an O vacancy with added H near the interface of amorphous HfO2 on amorphous Al2O3, 1.9 Å into the amorphous HfO2 from interface 1 by hybrid DFT (HSE06) (remark: one site in one model; not checked against measurements) -> binding energy of H relative to interstitial H at 5.8 Å into the amorphous HfO2, positive for bound, EF at the a-HfO2 CBM -0.51 eV